First-principles data

With r2SCAN+U, we obtain for SrMn(CO3)2 (P312) a net spin moment of 0.00 Bohr magnetons per atom.

With r2SCAN+rVV10, we obtain for SnS3 (Pnma) a net spin moment of 0.00 Bohr magnetons per atom.

With r2SCAN+U+rVV10, we obtain for BiMnF6 (P2_1/m) (remark: the magnetic order is undecided) a net spin moment of 0.50 Bohr magnetons per atom.

Calculations on Ga2Si2O7 (P-1) with r²SCAN yield a net spin moment of 0.00 Bohr magnetons per atom.

With r2SCAN+rVV10, we obtain for CaSnP2 (I-42d) a net spin moment of 0.00 Bohr magnetons per atom.

Calculations on PtOF2 (Cmmm) with r2SCAN+rVV10 yield a net spin moment of 0.00 Bohr magnetons per atom.

With r²SCAN, we obtain for LaTi4Pd2 (P4/nmm) (remark: the magnetic order is undecided) a net spin moment of 0.21 Bohr magnetons per atom.

With r²SCAN, we obtain for CoAl2 (P-3m1) a net spin moment of 0.00 Bohr magnetons per atom.

Calculations on GeWO5 (Ima2) with r2SCAN+rVV10 yield a net spin moment of 0.00 Bohr magnetons per atom.

With r2SCAN+U, we obtain for Cu2MnIn2V4O16 (C2/m) (remark: the magnetic order is undecided) a net spin moment of 0.12 Bohr magnetons per atom.

Calculations on NaCdBi (Pnma) with r²SCAN yield a net spin moment of 0.00 Bohr magnetons per atom.

Calculations on Ni2Ga2O5 (P2_1/m) with r2SCAN+U yield a net spin moment of 0.00 Bohr magnetons per atom.

With r2SCAN+rVV10, we obtain for P4S10 (P-1) a net spin moment of 0.00 Bohr magnetons per atom.

Calculations on NiScAlS4 (P2/c) with r2SCAN+rVV10 yield a net spin moment of 0.00 Bohr magnetons per atom.

Calculations on LaBiFe2O6 (R3) with HSE yield a net spin moment of 0.00 Bohr magnetons per atom.

With HSE06+D3, we obtain for ScHf(CN2)2N (C2) a net spin moment of 0.00 Bohr magnetons per atom.